{"compound": "Pb3HfTi2S9", "space_group": "#65", "method": "r²SCAN", "remark": "doubtful: the gap is so narrow that the bands may be inverted", "directionally averaged hole effective mass (harmonic mean) [m_e]": 0.713}
{"compound": "NbVN2", "space_group": "Pmma", "method": "rev-vdW-DF2", "density of states within about 0.2 eV of the Fermi energy [states/eV per atom]": 0.311}
{"compound": "molybdenum monoarsenide (MoAs)", "space_group": "#109", "method": "MS2", "calculated band-gap energy [eV]": 0.00}
{"compound": "VTiGe2", "space_group": "#187", "method": "GGA-PBEsol", "cell volume per atom [Å³ per atom]": 15.0}
{"compound": "hexagonal iron monogermanide", "system": "+1.2% shear strain between [0001] and [1-100]", "experimental value": "unstrained FeGe (B20, P213): saturation moment per atom 0.5 μB (bulk, field-saturated helimagnet)", "method": "WC", "net magnetic moment μ [μB per atom]": 0.64}
{"compound": "LiInO2", "space_group": "P4/nmm", "method": "SevenNet-0+D3(BJ) (machine-learned potential)", "lowest q = 0 optical phonon frequency ν_opt (minus sign if imaginary) [1/cm]": 53.41}
{"compound": "TiSi3O8", "space_group": "#12", "method": "CHGNet 0.3.0 (machine-learned potential)", "cell volume per atom [Å³ per atom]": 8.6}
{"compound": "Ti2GeO6", "space_group": "#5", "method": "MACE-MPA-0 (machine-learned potential)", "G_VRH [GPa]": 17.01, "VRH Young's modulus [GPa]": 39.45, "Poisson's ratio (Hill)": 0.160, "v_L (polycrystal) [km/s]": 3.956, "polycrystalline transverse sound velocity [km/s]": 2.518, "Debye temperature (elastic) [K]": 313.4}
{"compound": "Sr2SmIn", "space_group": "Fm-3m", "method": "GGA-PBE", "cell volume per atom [Å³ per atom]": 38.2}
{"compound": "Lu2AgTl", "space_group": "#225", "method": "rev-vdW-DF2", "cell volume per atom [Å³ per atom]": 23.9}
{"compound": "TaW4Ti3", "space_group": "#65", "method": "GGA-PBEsol", "density of states within about 0.2 eV of the Fermi energy [states/eV per atom]": 1.144}
{"compound": "CaF2", "space_group": "Fm-3m", "system": "+1% biaxial strain in the (001) plane", "experimental value": "CaF2 (Fm-3m): size of the birefringence 0.0025 (evaporated film, from columnar microstructure, optic axis normal to film); unstrained CaF2 (Fm-3m): electronic permittivity 2.04, refractive index 1.434 (average index)", "method": "GGA-PBEsol", "one-third of the trace of the high-frequency dielectric tensor": 2.272, "static refractive index n(0) averaged over directions": 1.508, "Δn (n_e − n_o)": -0.007}